RPBE//r²SCAN+rVV10 predicts that the reaction 1/2 I2(g) → I(surface) on I adsorbed on clean TiN(100), coverage 8.4 nm⁻² (0.71 nm² surface cell) (remark: not checked against measurements) has an integral reaction energy at this coverage, averaged from zero coverage of -0.58 eV and an avg. reaction energy, initial coverage 5.6 nm⁻², final coverage as stated of 0.42 eV. RPBE//r²SCAN+rVV10 gives the reaction O(surface) + H2S(g) → S(surface) + H2O(g) on initially bare α-Al2O3(0001), after replacing 2.9 O per nm² by S (1.37 nm² cell) (remark: not checked against measurements; a rebuilt layer, which a real surface needn't reach) an integral reaction energy at this coverage, averaged from zero coverage of 0.12 eV and an avg. reaction energy, initial coverage 0.7 nm⁻², final coverage as stated of -0.40 eV. RPBE//r²SCAN+rVV10 gives the reaction S(g) → S(surface) on initially bare Rh(100), after adsorbing 0.9 S per nm² (1.15 nm² cell) (remark: r2SCAN+rVV10 missed its lab check) an integral reaction energy at this coverage, averaged from zero coverage of -5.44 eV. rev-vdW-DF2//r²SCAN+rVV10 gives the reaction 1/2 Cl2(g) → Cl(surface) on Cl adsorbed on clean ZrN(100), coverage 14.3 nm⁻² (0.84 nm² surface cell) (remark: not checked against measurements; a rebuilt layer, which a real surface needn't reach; its electronic state is in doubt; the slab may be too thin; this coverage is unstable against its neighbours, or a lower structure was missed) an integral reaction energy at this coverage, averaged from zero coverage of -2.14 eV and an avg. reaction energy, initial coverage 9.5 nm⁻², final coverage as stated of -1.20 eV. RPBE//r²SCAN+rVV10 gives the reaction 1/2 S2(g) → S(surface) on initially bare Ru(10-10), after adsorbing 2.2 S per nm² (0.92 nm² cell) (remark: r2SCAN+rVV10 missed its lab check; r2SCAN+rVV10's magnetism here may be an artefact) an integral reaction energy at this coverage, averaged from zero coverage of -3.01 eV and an avg. reaction energy, initial coverage 1.1 nm⁻², final coverage as stated of -3.00 eV. rev-vdW-DF2//r²SCAN+rVV10 predicts that the reaction F(g) → F(surface) on Pd(111) + 7.6 F/nm² (adsorbed on the bare surface) (0.79 nm² surface cell) (remark: r2SCAN+rVV10 missed its lab check; a rebuilt layer, which a real surface needn't reach; its electronic state is in doubt; r2SCAN+rVV10's magnetism here may be an artefact) has an integral reaction energy at this coverage, averaged from zero coverage of -3.24 eV. r²SCAN+rVV10 predicts that the reaction OH(surface) + 1/2 Cl2(g) → Cl(surface) + 1/2 O2(g) + 1/2 H2(g) on hydroxylated m-ZrO2(001) [7.5 bridging OH nm⁻², 7.5 OH nm⁻² → Cl] (1.07 nm² surface cell) (remark: not checked against measurements) has an integral reaction energy at this coverage, averaged from zero coverage of 1.58 eV. r²SCAN+rVV10 gives the reaction 1/2 Br2(g) → Br(surface) on Br adsorbed on clean GaAs(110), coverage 8.9 nm⁻² (1.35 nm² surface cell) (remark: this method missed its lab check on metals; a rebuilt layer, which a real surface needn't reach) an integral reaction energy at this coverage, averaged from zero coverage of -1.52 eV and an avg. reaction energy, initial coverage 5.9 nm⁻², final coverage as stated of -1.11 eV. RPBE//r²SCAN+rVV10 gives the reaction 1/2 I2(g) → I(surface) on Si(100) slab with I surface coverage of 6.8 atoms per square nanometre, built from the bare p(2×2) surface with buckled dimers (1.18 nm² surface cell) (remark: r2SCAN+rVV10 missed its lab check on metals) an integral reaction energy at this coverage, averaged from zero coverage of -1.29 eV and an avg. reaction energy, initial coverage 5.1 nm⁻², final coverage as stated of -0.90 eV. rev-vdW-DF2//r²SCAN+rVV10 gives the reaction NH3(g) → N(surface) + 3/2 H2(g) on Al(100) + 0.8 N/nm² (adsorbed on the bare surface) (1.27 nm² surface cell) (remark: r2SCAN+rVV10 missed its lab check; a rebuilt layer, which a real surface needn't reach) an integral reaction energy at this coverage, averaged from zero coverage of -0.39 eV. r²SCAN+rVV10 gives the reaction H2S(g) → S(surface) + H2(g) on Au(100) + 17.8 S/nm² (adsorbed on the bare surface) (1.34 nm² surface cell) (remark: this method missed its lab check; a rebuilt layer, which a real surface needn't reach) an integral reaction energy at this coverage, averaged from zero coverage of -0.05 eV. rev-vdW-DF2//r²SCAN+rVV10 gives the reaction 1/2 H2(g) → H(surface) on initially bare Si0.5Ge0.5(100), with buckled dimers (p(2×2)), after adsorbing 3.3 H per nm² (1.23 nm² cell) (remark: r2SCAN+rVV10 missed its lab check on metals; one random arrangement of the alloy) an integral reaction energy at this coverage, averaged from zero coverage of -0.64 eV and an avg. reaction energy, initial coverage 1.6 nm⁻², final coverage as stated of -0.68 eV.